formula & symmetry & theory & power reflection coefficient at 589 nm [%] & index of refraction at 589 nm & k (589 nm) & index of refraction at 193 nm & k (193 nm) \\
\hline
LaNi$_4$Si & Cmmm, orthorhombic & AM05 & 59.05 & 2.452 & 3.469 & 1.502 & 1.875 \\